Calculated properties

C14H14BrFO (space group P1) | r2SCAN+rVV10 | number of electrons in occupied 2p states per C atom 2.8 | occupied C 2p band center relative to the valence band maximum -5.00 eV | number of electrons in occupied 1s states per H atom 0.7 | occupied H 1s band center relative to the valence band maximum -5.46 eV | number of electrons in occupied 2p states per O atom 4.6 | occupied O 2p band center relative to the valence band maximum -3.70 eV
ZnCoF5 (space group P-1, no. 2) | r2SCAN+U | ⟨V_Bader⟩(Zn) 8.8 Å³ | ⟨V_Bader⟩(Co) 7.3 Å³ | ⟨V_Bader⟩(F) 13.8 Å³
AlAsTe (space group P213, no. 198) | DFT-r2SCAN | ΔE_hull 92 meV per atom | cohesive energy 3.27 eV per atom | mass per unit volume 5.52 g/cc | heat of formation with spin-orbit effects included -0.355 eV per atom
TmSc2Cu (space group Pnma, no. 62) | DFT-r2SCAN | electronic DOS at the Fermi energy 0.79 per eV per atom
PbCdI4 (space group C2/m, no. 12) | r2SCAN shifted to the HSE06 gap + SOC | refractive index extrapolated to infinite wavelength 2.41 | high-frequency dielectric constant ε∞ 5.82 | 589 nm refractive index 2.64 | Δn(λ → ∞) 0.107 | Δn at 589 nm 0.152 | threshold energy for direct absorption of 1 per micrometer 2.73 eV
SrGd2O4 (space group Pnma, no. 62) | DFT-HSE06 | calculated band-gap energy 5.07 eV
Sr2GeSi (space group Amm2) | DFT-r2SCAN | CIELAB lightness 70 | CIE a* -6 | b* value 0.00 | chroma (C*ab) 6
molybdenum trioxide (space group Pna21, no. 33) | DFT-r2SCAN | principal EFG component Vzz at the Mo site -9.14 ×10²¹ V/m² | ηQ(Mo) 0.70 | absolute value of the nuclear quadrupole coupling constant of molybdenum 4.86 MHz | Mo NQR frequency ν_NQR (highest line) 1.35 MHz